P42/nmc Hf0.5Zr0.5O2 containing 3.12 cation% Ge and non-compensating O vacancies on 1.56% of the O sublattice (zero stress, one Zr16Hf15GeO63 special quasirandom structure (SQS)) was studied in HSE06 (remark: not checked against measurements; the tetragonal cell is distorted, and is tetragonal only on average), where its shortest pseudocubic lattice parameter equals 5.074 Å, its intermediate-length cell edge in the pseudocubic setting equals 5.083 Å and its longest edge of the pseudocubic cell equals 5.198 Å.
Al-doped m-Hf0.5Zr0.5O2 (P21/c), 6.25 cat% Al, with 1.56% compensating O vacancies (epitaxially strained to the (001) plane of the polar phase at -1% biaxial strain, in its own lowest-energy orientation, single Hf15Zr15Al2O63 SQS) was studied in PBEsol (remark: not checked against measurements), where its shortest pseudocubic lattice parameter equals 4.964 Å, its intermediate-length cell edge in the pseudocubic setting equals 5.178 Å and its longest edge of the pseudocubic cell equals 5.302 Å.
antipolar HfO2, orthorhombic, SG 61 (Pbca) (polar-phase (101) in-plane lattice, ε_∥ = +1%, this phase in its lowest-energy epitaxial orientation) was studied in r2SCAN (remark: not checked against measurements), where its shortest pseudocubic lattice parameter equals 5.031 Å, its intermediate-length cell edge in the pseudocubic setting equals 5.080 Å and its longest edge of the pseudocubic cell equals 5.254 Å.
Pca2₁ HfO2 with 3.12% Sr on cation sites, compensated by vacancies on 1.56% of O sites (epitaxially strained to the (111) plane of the polar phase at +3% biaxial strain, in its own lowest-energy orientation, single Hf31SrO63 SQS) was studied in r2SCAN+rVV10 (remark: not checked against measurements), where its shortest pseudocubic lattice parameter equals 5.087 Å, its intermediate-length cell edge in the pseudocubic setting equals 5.115 Å and its longest edge of the pseudocubic cell equals 5.313 Å.
Within r2SCAN+rVV10, HfO2 with the monoclinic P21/c structure and 6.25% cationic substitution by Te (zero stress, one Hf30Te2O64 special quasirandom structure (SQS)) (remark: not checked against measurements) is found to have a shortest pseudocubic lattice parameter of 5.117 Å, an intermediate-length cell edge in the pseudocubic setting of 5.184 Å and a longest edge of the pseudocubic cell of 5.301 Å.
Within PBEsol, tetragonal Hf0.5Zr0.5O2 in P42/nmc with Sc at 6.25% of the cation sites, compensating O vacancies at 1.56% and non-compensating O vacancies at 1.56% of the O sites (zero stress, one Hf15Zr15Sc2O62 special quasirandom structure (SQS)) (remark: not checked against measurements; the tetragonal cell is distorted, and is tetragonal only on average) is found to have a shortest pseudocubic lattice parameter of 5.059 Å, an intermediate-length cell edge in the pseudocubic setting of 5.062 Å and a longest edge of the pseudocubic cell of 5.150 Å.
tetragonal (P42/nmc) ZrO2 with N on 1.56% of the anion sites and F on 1.56% of the anion sites (no applied stress or strain, modeled with a Zr32O62NF cell) was studied in LDA (remark: not checked against measurements), where its shortest pseudocubic lattice parameter equals 5.036 Å, its intermediate-length cell edge in the pseudocubic setting equals 5.036 Å and its longest edge of the pseudocubic cell equals 5.113 Å.
polar orthorhombic (Pca21) ZrO2 (polar-phase (001) in-plane lattice, ε_∥ = +2%, this phase in its lowest-energy epitaxial orientation) was studied in PBEsol (remark: not checked against measurements), where its shortest pseudocubic lattice parameter equals 4.987 Å, its intermediate-length cell edge in the pseudocubic setting equals 5.152 Å and its longest edge of the pseudocubic cell equals 5.362 Å.
tetragonal (P42/nmc) Hf0.5Zr0.5O2 co-doped with Ga on 3.12% and Sc on 3.12% of the cation sites, with compensating vacancies on 1.56% of the O sites (zero stress, one Hf15Zr15GaScO63 special quasirandom structure (SQS)) was studied in r2SCAN+rVV10 (remark: not checked against measurements), where its shortest pseudocubic lattice parameter equals 5.061 Å, its intermediate-length cell edge in the pseudocubic setting equals 5.071 Å and its longest edge of the pseudocubic cell equals 5.173 Å.
Within r2SCAN+rVV10, tetragonal (P42/nmc) Hf0.5Zr0.5O2 with Gd on 6.25% of the cation sites and compensating vacancies on 1.56% of the O sites (stress-free, one quasi-random Hf15Zr15Gd2O63 cell) (remark: not checked against measurements) is found to have a shortest pseudocubic lattice parameter of 5.093 Å, an intermediate-length cell edge in the pseudocubic setting of 5.102 Å and a longest edge of the pseudocubic cell of 5.174 Å.
monoclinic (P21/c) ZrO2 with Pb on 3.12% of the cation sites and compensating vacancies on 1.56% of the O sites (stress-free, one quasi-random Zr31PbO63 cell) was studied in r2SCAN+rVV10 (remark: not checked against measurements), where its shortest pseudocubic lattice parameter equals 5.116 Å, its intermediate-length cell edge in the pseudocubic setting equals 5.255 Å and its longest edge of the pseudocubic cell equals 5.282 Å.
Be-doped tetragonal (P42/nmc) Hf0.5Zr0.5O2 with Be on 9.38% of cation sites and compensating vacancies on 4.69% of O sites (zero stress, one Zr15Hf14Be3O61 special quasirandom structure (SQS)) was studied in r2SCAN+rVV10 (remark: not checked against measurements), where its shortest pseudocubic lattice parameter equals 5.043 Å, its intermediate-length cell edge in the pseudocubic setting equals 5.056 Å and its longest edge of the pseudocubic cell equals 5.160 Å.
Nb-doped monoclinic Hf0.5Zr0.5O2 (P21/c) with 12.5% of cation sites doped and charge-compensating cation vacancies on 3.12% of cation sites (zero stress, one Zr14Hf13Nb4O64 special quasirandom structure (SQS)) was studied in r2SCAN+rVV10 (remark: not checked against measurements), where its shortest pseudocubic lattice parameter equals 5.089 Å, its intermediate-length cell edge in the pseudocubic setting equals 5.195 Å and its longest edge of the pseudocubic cell equals 5.255 Å.
Within PBEsol, C-doped t-HfO2 (P42/nmc, 6.25% C on cation sites) (zero stress, one Hf30C2O64 special quasirandom structure (SQS)) (remark: not checked against measurements; the tetragonal cell is distorted, and is tetragonal only on average) is found to have a shortest pseudocubic lattice parameter of 5.044 Å, an intermediate-length cell edge in the pseudocubic setting of 5.083 Å and a longest edge of the pseudocubic cell of 5.174 Å.
Hf0.5Zr0.5O2 with the monoclinic P21/c structure and 12.5% cationic substitution by Te (zero stress, one Hf14Zr14Te4O64 special quasirandom structure (SQS)) was studied in LDA (remark: not checked against measurements), where its shortest pseudocubic lattice parameter equals 5.113 Å, its intermediate-length cell edge in the pseudocubic setting equals 5.159 Å and its longest edge of the pseudocubic cell equals 5.304 Å.
Within HSE06, Nd-doped tetragonal (P42/nmc) HfO2 with Nd on 18.8% of cation sites and compensating vacancies on 4.69% of O sites (zero stress, one Hf26Nd6O61 special quasirandom structure (SQS)) (remark: not checked against measurements; the tetragonal cell is distorted, and is tetragonal only on average; nearer to cubic than to tetragonal) is found to have a shortest pseudocubic lattice parameter of 5.162 Å, an intermediate-length cell edge in the pseudocubic setting of 5.172 Å and a longest edge of the pseudocubic cell of 5.192 Å.
tetragonal (P42/nmc) ZrO2 with Ga on 12.5% of the cation sites and Ta on 12.5% of the cation sites (stress-free, one quasi-random Zr24Ga4Ta4O64 cell) was studied in r2SCAN (remark: not checked against measurements; the tetragonal cell has distorted in this method), where its shortest pseudocubic lattice parameter equals 5.044 Å, its intermediate-length cell edge in the pseudocubic setting equals 5.049 Å and its longest edge of the pseudocubic cell equals 5.309 Å.
tetragonal (P42/nmc) ZrO2 with Gd on 6.25% of the cation sites and F on 3.12% of the anion sites (stress-free, one quasi-random Zr30Gd2O62F2 cell) was studied in HSE06 (remark: not checked against measurements), where its shortest pseudocubic lattice parameter equals 5.103 Å, its intermediate-length cell edge in the pseudocubic setting equals 5.110 Å and its longest edge of the pseudocubic cell equals 5.221 Å.
Within LDA, antipolar orthorhombic (Pbca) ZrO2 where Mo fills 6.25% and charge-compensating vacancies fill 3.12% of the cation sites (zero stress, one Zr29Mo2O64 special quasirandom structure (SQS)) (remark: not checked against measurements) is found to have a shortest pseudocubic lattice parameter of 4.964 Å, an intermediate-length cell edge in the pseudocubic setting of 5.017 Å and a longest edge of the pseudocubic cell of 5.198 Å.
Within r2SCAN, vacancy-compensated antipolar Pbca-ZrO2 (6.25 cation% Al, 3.12 cation% Ce, 1.56% of O sites vacant) (zero stress, one Zr29Al2CeO63 special quasirandom structure (SQS)) (remark: not checked against measurements) is found to have a shortest pseudocubic lattice parameter of 5.052 Å, an intermediate-length cell edge in the pseudocubic setting of 5.099 Å and a longest edge of the pseudocubic cell of 5.243 Å.
monoclinic (P21/c) ZrO2 with Y on 6.25% of the cation sites, Gd on 6.25% of the cation sites and compensating vacancies on 3.12% of the O sites (stress-free, one quasi-random Zr28Y2Gd2O62 cell) was studied in LDA (remark: not checked against measurements), where its shortest pseudocubic lattice parameter equals 5.135 Å, its intermediate-length cell edge in the pseudocubic setting equals 5.193 Å and its longest edge of the pseudocubic cell equals 5.276 Å.
monoclinic (P21/c) ZrO2 with La on 12.5% and Si on 6.25% of cation sites and compensating vacancies on 3.12% of O sites (zero stress, one Zr26La4Si2O62 special quasirandom structure (SQS)) was studied in r2SCAN (remark: not checked against measurements), where its shortest pseudocubic lattice parameter equals 5.241 Å, its intermediate-length cell edge in the pseudocubic setting equals 5.269 Å and its longest edge of the pseudocubic cell equals 5.378 Å.
Within LDA, m-phase Hf0.5Zr0.5O2 with P21/c symmetry (epitaxially strained to the (111) plane of the polar phase at +2% biaxial strain, in its own lowest-energy orientation, single Hf16Zr16O64 SQS) (remark: not checked against measurements) is found to have a shortest pseudocubic lattice parameter of 4.903 Å, an intermediate-length cell edge in the pseudocubic setting of 5.056 Å and a longest edge of the pseudocubic cell of 5.281 Å.
Within r2SCAN, tetragonal (P42/nmc) Hf0.5Zr0.5O2 with La on 12.5% of the cation sites and Ta on 12.5% of the cation sites (stress-free, one quasi-random Hf12Zr12La4Ta4O64 cell) (remark: not checked against measurements; the tetragonal cell is distorted, and is tetragonal only on average) is found to have a shortest pseudocubic lattice parameter of 5.170 Å, an intermediate-length cell edge in the pseudocubic setting of 5.183 Å and a longest edge of the pseudocubic cell of 5.235 Å.
monoclinic (P21/c) ZrO2 with N on 3.12% of the anion sites and H on 3.12% of the anion sites (stress-free, Zr32O60N2H2 cell) was studied in LDA (remark: not checked against measurements), where its shortest pseudocubic lattice parameter equals 5.101 Å, its intermediate-length cell edge in the pseudocubic setting equals 5.168 Å and its longest edge of the pseudocubic cell equals 5.257 Å.
Within r2SCAN, Sb-doped m-ZrO2 (P21/c), 18.8 cat% Sb, with 4.69% compensating O vacancies (zero stress, one Zr26Sb6O61 special quasirandom structure (SQS)) (remark: not checked against measurements) is found to have a shortest pseudocubic lattice parameter of 5.193 Å, an intermediate-length cell edge in the pseudocubic setting of 5.238 Å and a longest edge of the pseudocubic cell of 5.432 Å.
ZrO2 with the monoclinic P21/c structure and 3.12% cationic substitution by Si (zero stress, one Zr31SiO64 special quasirandom structure (SQS)) was studied in LDA (remark: not checked against measurements), where its shortest pseudocubic lattice parameter equals 5.074 Å, its intermediate-length cell edge in the pseudocubic setting equals 5.148 Å and its longest edge of the pseudocubic cell equals 5.258 Å.
Within r2SCAN+rVV10, Ga-doped tetragonal (P42/nmc) Hf0.5Zr0.5O2 with Ga on 6.25% of cation sites and compensating vacancies on 1.56% of O sites (epitaxially strained to the (001) plane of the polar phase at -2% biaxial strain, in its own lowest-energy orientation, single Hf15Zr15Ga2O63 SQS) (remark: not checked against measurements; the tetragonal cell is distorted, and is tetragonal only on average) is found to have a shortest pseudocubic lattice parameter of 4.926 Å, an intermediate-length cell edge in the pseudocubic setting of 5.139 Å and a longest edge of the pseudocubic cell of 5.217 Å.
tetragonal (P42/nmc) ZrO2 with Sn on 3.12% of the cation sites and uncompensated vacancies on 1.56% of the O sites (stress-free, one quasi-random Zr31SnO63 cell) was studied in LDA (remark: not checked against measurements), where its shortest pseudocubic lattice parameter equals 5.035 Å, its intermediate-length cell edge in the pseudocubic setting equals 5.035 Å and its longest edge of the pseudocubic cell equals 5.113 Å.
Within r2SCAN, Lu/Ta-codoped HfO2 in the antipolar Pbca phase, 3.12 cation% Lu and 3.12 cation% Ta (zero stress, one Hf30LuTaO64 special quasirandom structure (SQS)) (remark: not checked against measurements) is found to have a shortest pseudocubic lattice parameter of 5.008 Å, an intermediate-length cell edge in the pseudocubic setting of 5.065 Å and a longest edge of the pseudocubic cell of 5.230 Å.
monoclinic (P21/c) HfO2 with N on 3.12% of the anion sites and compensating vacancies on 1.56% of the O sites (clamped to the polar phase's (111) plane at -2% biaxial strain, in its own lowest orientation, Hf32O61N2 cell) was studied in r2SCAN+rVV10 (remark: not checked against measurements; the monoclinic phase is strongly distorted), where its shortest pseudocubic lattice parameter equals 5.028 Å, its intermediate-length cell edge in the pseudocubic setting equals 5.136 Å and its longest edge of the pseudocubic cell equals 5.328 Å.
antipolar orthorhombic (Pbca) HfO2 with Mg on 6.25% of the cation sites and compensating vacancies on 3.12% of the O sites (stress-free, one quasi-random Hf30Mg2O62 cell) was studied in PBEsol (remark: not checked against measurements), where its shortest pseudocubic lattice parameter equals 4.996 Å, its intermediate-length cell edge in the pseudocubic setting equals 5.059 Å and its longest edge of the pseudocubic cell equals 5.193 Å.